r²SCAN+rVV10 run on CaRh2O4 (space group Pnma), (201) surface finished: surface energy = 2.15 J/m²
r2SCAN run on tetragonal Ga2ZnZr (space group No. 123), (211)-oriented surface finished: surface energy = 1.45 J/m²
r²SCAN+rVV10 run on Ta2Mo3Si (space group P63/mmc), (0001) surface finished: surface energy = 3.27 J/m²
PBEsol run on tetragonal Pd7Fe5 (space group No. 123), (100)-oriented surface finished: surface energy = 2.12 J/m²
r2SCAN run on monoclinic Ti3AlNaO8 (space group No. 8), (110)-oriented surface finished: surface energy = 1.02 J/m²
PBEsol run on cubic Cr3Nb3N (space group No. 227), (331)-oriented surface, non-spin-polarized finished: surface energy = 3.07 J/m²
r²SCAN+rVV10 run on triclinic RbSeS4 (space group No. 2), (100)-oriented surface finished: surface energy = 0.20 J/m²
r2SCAN run on KHoO2 (space group R-3m), (10-14) surface finished: surface energy = 0.70 J/m²
r2SCAN run on hexagonal CuScSi (space group No. 189), (21-31)-oriented surface finished: surface energy = 1.75 J/m²
r²SCAN+rVV10 run on cation-ordered orthorhombic TiZnN2, (110)-oriented surface finished: surface energy = 1.88 J/m²
r²SCAN+rVV10 run on orthorhombic ZnF2 (space group No. 60), (221)-oriented surface finished: surface energy = 0.81 J/m²
RPBE run on hexagonal Ni4PrB (space group No. 191), (11-23)-oriented surface, non-spin-polarized finished: surface energy = 1.54 J/m²